DFT results

According to LDA, Al₆Se₅S (P3m1) (+3% biaxial strain parallel to (0001)) has a reciprocal of the direction-averaged inverse hole effective mass of 0.523 m_e.